Relaxed structures from a DFT study of a free-standing (10-10) film of 8 cation layers cut from hexagonal (P-3m1) La2O3; indexed on a 3.9 × 3.9 × 6.1 Å cell, bare

They can include metastable forms, forms that only their symmetry keeps from distorting, and reference structures, such as a clean host or a free molecule. Many lattices were held, and may come from another functional. Learned potentials proposed many of the starting structures, and made any amorphous part.

A film (16 La and 24 O atoms), relaxed in r2SCAN+rVV10:
40
Lattice="3.9274 0 0 0 6.0785 0 0 0 41.1" pbc="T T F"
O 2.224 3.732 6.986
La 0.313 4.644 7.481
O 1.869 0.08 8.942
O 0.054 3.815 9.645
La 3.915 1.429 9.829
La 2.004 4.545 10.837
O 1.966 2.175 10.963
O 0.004 0.038 11.924
La 1.963 1.493 13.167
O 1.968 3.968 13.18
O 0.001 2.142 14.295
La 0.005 4.585 14.306
O 1.965 0.005 15.462
La 0 1.487 16.574
O 0.001 3.926 16.562
O 1.964 2.151 17.712
La 1.965 4.586 17.706
O 0 6.075 18.834
La 1.964 1.489 19.975
O 1.964 3.931 19.979
O 0 2.142 21.109
La 0 4.584 21.112
O 1.963 6.077 22.253
La 3.926 1.487 23.382
O 3.927 3.922 23.376
O 1.962 2.147 24.526
La 1.963 4.586 24.514
O 3.926 6.068 25.626
La 1.958 1.487 26.782
O 1.962 3.931 26.793
O 3.922 2.104 27.908
La 0 4.579 27.921
O 1.958 6.034 29.165
O 3.923 3.895 30.124
La 3.886 1.527 30.252
La 1.974 4.642 31.258
O 1.909 2.257 31.445
O 0.09 5.989 32.145
La 1.653 1.422 33.608
O 3.667 2.326 34.114

A film (16 La and 24 O atoms), relaxed in r2SCAN+rVV10:
40
Lattice="3.9274 0 0 0 6.0785 0 0 0 40.9" pbc="T T F"
O 3.864 0.272 7.006
La 1.81 5.184 7.275
O 0.236 3.878 8.837
O 1.956 0.245 9.105
La 0.008 1.6 9.32
O 2.026 2.347 10.736
La 1.919 4.637 10.779
O 0.003 5.927 11.763
La 1.968 1.54 12.919
O 1.952 3.947 13.053
O 3.925 2.105 14.064
La 3.918 4.607 14.141
O 1.961 6.072 15.286
La 3.922 1.478 16.372
O 3.922 3.902 16.376
O 1.959 2.137 17.518
La 1.959 4.574 17.518
O 3.921 6.057 18.636
La 1.955 1.474 19.778
O 1.956 3.915 19.788
O 3.92 2.124 20.912
La 3.92 4.568 20.919
O 1.955 6.059 22.059
La 3.916 1.469 23.185
O 3.917 3.904 23.179
O 1.953 2.13 24.328
La 1.954 4.569 24.317
O 3.916 6.049 25.428
La 1.947 1.469 26.583
O 1.951 3.912 26.595
O 3.912 2.085 27.708
La 3.917 4.56 27.722
O 1.948 6.014 28.965
O 3.912 3.876 29.925
La 3.875 1.506 30.051
La 1.964 4.621 31.059
O 1.897 2.236 31.241
O 0.081 5.972 31.945
La 1.638 1.407 33.404
O 3.654 2.322 33.894

A film (16 La and 24 O atoms), relaxed in r2SCAN+rVV10:
40
Lattice="3.9274 0 0 0 6.0785 0 0 0 41.1" pbc="T T F"
O 2.196 3.743 6.998
La 0.286 4.659 7.488
O 1.833 0.095 8.947
O 0.02 3.831 9.651
La 3.88 1.446 9.833
La 1.97 4.56 10.842
O 1.932 2.19 10.967
O 3.896 0.052 11.928
La 1.925 1.507 13.171
O 1.931 3.981 13.185
O 3.891 2.155 14.298
La 3.895 4.598 14.31
O 1.926 0.018 15.465
La 3.887 1.499 16.577
O 3.888 3.938 16.565
O 1.924 2.163 17.714
La 1.925 4.598 17.708
O 3.885 0.008 18.837
La 1.919 1.5 19.977
O 1.92 3.942 19.98
O 3.883 2.154 21.109
La 3.884 4.596 21.113
O 1.916 0.01 22.253
La 3.878 1.498 23.382
O 3.878 3.933 23.375
O 1.914 2.159 24.524
La 1.915 4.598 24.512
O 3.875 0.001 25.624
La 1.912 1.499 26.78
O 1.91 3.943 26.79
O 3.875 2.117 27.904
La 3.872 4.592 27.916
O 1.909 6.047 29.16
O 3.87 3.908 30.119
La 3.906 1.54 30.248
La 1.893 4.655 31.253
O 1.955 2.27 31.44
O 3.774 6.003 32.141
La 2.208 1.435 33.603
O 0.193 2.344 34.102
